formula & symmetry & functional & result & observed \\
\hline
F2 H2 Na2 O10 S3 & P2/c, monoclinic & r²SCAN+rVV10 & V/N 12.6 Å3/atom & - \\
bütschliite K2Ca(CO3)2 & - & r²SCANh & calculated lowest direct bandgap 6.05 eV; density ρ 2.64 g/cm3; E_compound − E_competing phases -18 meV per atom & density 2.61 g/cm³ (buetschliite) \\